According to MACE-MPA-0 (machine-learned potential), AlCuN2Rb (P-4m2, tetragonal) (+1% (001) biaxial strain, out-of-plane dimension fixed) has a total energy per atom referenced to zero strain of 1.243 meV atom⁻¹ and a ⟨σ_∥⟩ (tension positive) of 1.145 GPa. At the GW (G0W0@PBE) level, ordered Sc0.5Ga0.5N (R-3m, rhombohedral) shows a calculated E_g^dir of 4.061 eV. At the r2SCAN+rVV10 level, PSe3Y4 (Pm-3m, cubic) (remark: doubtful) shows a density of states within about 0.2 eV of the Fermi energy of 0.457 states/eV per atom. According to rev-vdW-DF2, Ge2SbTe5V (P3m1, trigonal) (+1.6% (0001) biaxial strain, out-of-plane dimension fixed) has a magnetic moment per atom of 0.23 Bohr magnetons per atom.